## Sc5RuGa2 [Pbam]
r2SCAN results
average Sc Bader charge: 1.37 e
average Ru Bader charge: -2.87 e
average Ga Bader charge: -1.98 e

## Hf1 In1 Sc1 [I4mm]
r2SCAN results
average Sc Bader charge: 1.26 e
average Hf Bader charge: -0.15 e
average In Bader charge: -1.11 e

## H1 K3 Po1 [Pm-3m]
r²SCAN+rVV10 results
average K Bader charge: 0.76 e
average H Bader charge: -0.77 e
average Po Bader charge: -1.52 e

## Al8 Au4 Si1 Sr1 [P4mm]
r2SCAN results
average Sr Bader charge: 1.38 e
average Au Bader charge: -3.46 e
average Al Bader charge: 1.80 e
average Si Bader charge: -1.94 e

## Ag5 Au4 Sn1 [P-1]
r2SCAN results
average Ag Bader charge: 0.14 e
average Au Bader charge: -0.34 e
average Sn Bader charge: 0.64 e

## La2 Mg1 Y6 [Pnnm]
r2SCAN results
average La Bader charge: -0.47 e
average Y Bader charge: 0.33 e
average Mg Bader charge: -1.06 e

## CoAl6Ge2 [P-62m]
r2SCAN results
average Co Bader charge: -4.70 e
average Al Bader charge: 1.53 e
average Ge Bader charge: -2.24 e

## Ca2CrO4(IO3)2·H2O [P21/c]
r2SCAN results
average Ca Bader charge: 1.68 e
average Cr Bader charge: 2.18 e
average H Bader charge: 0.63 e
average I Bader charge: 2.70 e
average O Bader charge: -1.11 e